First-principles data

compound & symmetry & case & functional & remark & initial-state P 2p binding-energy shift from the perfect crystal (mean over 3 atoms 3.0 Å from the defect's centre) [eV] & initial-state Ga 2p binding-energy shift from the perfect crystal (mean over 3 atoms 3.5 Å from the defect's centre) [eV] & initial-state P 2p binding-energy shift from the perfect crystal (mean over 3 atoms 4.1 Å from the defect's centre) [eV] & initial-state Ga 2p binding-energy shift from the perfect crystal (mean over 3 atoms 4.8 Å from the defect's centre) [eV] & initial-state P 2p binding-energy shift from the perfect crystal (mean over 3 atoms 5.0 Å from the defect's centre) [eV] \\
\hline
zinc-blende GaP & F-43m & Cd on Ga's site next to a vacancy of P, charge +2 & r2SCAN meta-GGA & such values missed their lab check, which had only other elements; one k-point can split like atoms by about 0.3 eV & 0.17 & 1.31 & 0.73 & 0.31 & 0.78 \\